1. Mn3VO8 (space group No. 36): r2SCAN+U heat of formation -1.95 eV per atom